| crystal | system | functional | net unpaired spin on all aluminum atoms combined [electrons] | net unpaired spin on all lithium atoms combined [electrons] | net unpaired spin on all nitrogen atoms combined [electrons] | net unpaired spin on all scandium atoms combined [electrons] |
|---|---|---|---|---|---|---|
| wurtzite aluminum nitride | Sc(Al)–Li(Al) complex, spin-1/2 center with charge -1, near-Cs symmetry | r2SCAN on HSE06 geometries | 0.01 | 0.02 | 0.98 | 0.00 |